## AuNiSn₂Sr (P4/nmm)
DFT-r2SCAN results
cell volume per atom: 22.5 Å^3/atom

## MgP₂Ru₂ (I4/mmm)
DFT-r2SCAN results
absolute value of the nuclear quadrupole coupling constant of ruthenium: 0.995 MHz
position of the highest-frequency peak in the ruthenium NQR spectrum: 0.299 MHz
electric field gradient Vzz at P: 1.30 ×10²¹ V/m²
η of the EFG at P: 0.00

## AgGa₁₀La₂ (I4/mmm)
DFT-r2SCAN results
electronic density of states at the Fermi level N(EF): 0.25 per eV per atom

## Cl₂Cr₃F₆K₂ (P2₁/c)
DFT-HSE06 results
theoretical VBM–CBM gap: 4.02 eV

## Ca2NiSbO6 (P-1)
DFT-HSE06 results
theoretical lowest direct bandgap: 1.77 eV
theoretical energy gap including spin-orbit interaction: 1.71 eV

## K2Ac2Ti3O10 (I4/mmm)
DFT-r2SCAN results
cell volume per atom: 13.6 Å^3/atom

## SnRuSbO6 (P42nm)
DFT-r2SCAN results
electric field gradient Vzz at Sb: 5.08 ×10²¹ V/m²
η of the EFG at Sb: 0.53
absolute value of the nuclear quadrupole coupling constant of antimony: 66.7 MHz
position of the highest-frequency peak in the antimony NQR spectrum: 19.1 MHz

## K2Na(O2)4 (P-1)
DFT-r2SCAN results
electric field gradient Vzz at K: 0.62 ×10²¹ V/m²
η of the EFG at K: 0.71
absolute value of the nuclear quadrupole coupling constant of potassium: 0.908 MHz
position of the highest-frequency peak in the potassium NQR spectrum: 0.490 MHz
electric field gradient Vzz at Na: 0.58 ×10²¹ V/m²
η of the EFG at Na: 0.70

## CrO₅SrV (C2/c)
r2SCAN+U results
hole effective mass along the c axis: 1.4 m₀
m*h,b: 48 m₀

## Co₄Hf₃Zn (R3̄m)
DFT-r2SCAN results
total DOS at the Fermi energy calculated with SOC: 0.32 per eV per atom
E_coh (SOC): 5.09 eV atom⁻¹

## Bi₂Ca₆Si (P6̄2m)
r2SCAN+rVV10 results
ρ × λ (worst axis): 52.1 ×10⁻¹⁶ Ω m²
spin polarization of the current: 100 %

## ZrMn4Ge6 (Fmm2)
DFT-r2SCAN results
average net Bader charge per Zr atom: 1.57 e
average net Bader charge per Mn atom: 0.13 e
average net Bader charge per Ge atom: -0.35 e